First-principles data

According to DFT (PBEsol), AuBiOTe [Cmme, orthorhombic] has a density of states within about 0.2 eV of the Fermi level of 0.025 states/eV per atom, a shear modulus (Hill average) of 26.51 GPa, a Young's modulus (Hill average) of 71.64 GPa, a Poisson's ratio (Hill average) of 0.351, a longitudinal speed of sound in a polycrystal of 3.277 km/s and a transverse speed of sound in a polycrystal of 1.570 km/s.
At the r2SCAN meta-GGA level, AsSbSr₂Zn [Cmc2₁, orthorhombic] shows a lowest optical phonon at the zone centre (negative if imaginary) of 49.12 cm⁻¹, a mean lattice thermal conductivity at 300 K of 1.706 W/(m K) and a mean lattice thermal conductivity at 300 K with a single isotope of each element of 1.720 W/(m K).
According to HSE06 hybrid DFT, LaPt5Al2 [I4/mmm] has a density of states within about 0.2 eV of the Fermi level of 0.229 states/eV per atom.
According to HSE06 hybrid DFT, Ba₂LuO₆Ta [Fm3̄m, cubic] (remark: doubtful: the cell's symmetry or starting geometry may have kept it from a lower structure; without LO-TO splitting) has a top optical phonon of 837 cm⁻¹.
At the r²SCAN-L level, Ge₂LaNi₈Y [Immm, orthorhombic] shows a density of states within about 0.4 eV of the Fermi level of 0.665 states/eV per atom.
At the SevenNet-0 (machine-learned potential) level, Y2Ni2Te [P-6m2] (+2% biaxial strain in the (0001) plane, other dimensions held) shows a lowest optical phonon at the zone centre (negative if imaginary) of 80.34 cm⁻¹.
According to HSE06 hybrid DFT, Fe7Pd [Im-3m] has a lowest optical phonon at the zone centre (negative if imaginary) of 46.62 cm⁻¹.
According to HSE06 hybrid DFT, BHg₂LiSe₄ [I4̄, tetragonal] has an energy of formation of -0.46 eV per atom.
Experimentally, Ag (Fm-3m) has a plasma energy of 9 eV. At the MS2 level, Ag [Fm3̄m, cubic] shows a density of states within about 0.4 eV of the Fermi level of 0.261 states/eV per atom, a Drude plasma energy (mean over directions) of 9.209 eV and a resistivity times mean free path, ρλ (mean over directions) of 8.391 10⁻¹⁶ Ω m².
At the DFT (PBEsol) level, Mg2V2O7 [C2/m] shows a transverse speed of sound in a polycrystal of 3.668 km/s and an elastic Debye temperature of 534.2 K.
At the DFT (PBEsol) level, Ba₂IrNiO₆ [Fm3̄m, cubic] (+1% biaxial strain parallel to (001)) shows a volume of 12.7 Å³ per atom.
According to N12, AuCaMnSi₂ [I4̄m2, tetragonal] has a density of states within about 0.2 eV of the Fermi level of 0.749 states/eV per atom, a spin polarisation near the Fermi level of -12.63 %, a shear modulus (Hill average) of 54.00 GPa, a Young's modulus (Hill average) of 135.3 GPa, an elastic constant C11 of 141.9 GPa and an elastic constant C12 of 42.74 GPa.